## SiO₂ on (110)-oriented Si₀.₇₅Ge₀.₂₅ strained to match the silicon lattice, Ge atom (bonded to 3 Si at 2.39 to 2.41 Å and 1 Ge at 2.41 Å; 2.9 Å into the Si0.75Ge0.25 from the interface) in a stack
HSE06 results
remark: one small model of the interface
net charge on Ge from ground-state IAO population analysis: -0.12 e